crystal  case  functional  remark  calculated energy gap change due to doping, between the band edges of host character [eV]
HfS2:Cl (space group P-3m1) with Cl substituting 1.04% of S, [Cl_S] = 3.1×10²⁰ cm⁻³  bulk layered material, ordered neutral dopants, lattice constants fixed at pristine r2SCAN+rVV10 values, SOC neglected  r²SCAN on r²SCAN+rVV10 geometries  the same calculation in HSE06 missed its lab check  0.001
Cd-doped GaP (F-43m, 7.7×10²⁰ cm⁻³, 3.12% of Ga sites substituted)  without spin-orbit coupling, periodic arrangement of neutral dopant atoms, undoped bulk r2SCAN cell dimensions  TASK on r²SCAN geometries  the same calculation in HSE06 missed its lab check  -0.075
MgZnO2 (Pmc21) with In on 6.25% of the Mg sites (1.3×10²¹ cm⁻³)  ordered alloy, periodic array of neutral dopants, at the undoped r2SCAN lattice, no spin-orbit coupling  LAK on r²SCAN geometries  the same calculation in HSE06 missed its lab check  -0.244
CdTe (F-43m) with Li on 3.12% of the Cd sites (4.5×10²⁰ cm⁻³)  periodic array of neutral dopants, at the undoped r2SCAN+rVV10 lattice, no spin-orbit coupling  TASK on r²SCAN geometries  the same calculation in HSE06 missed its lab check  0.066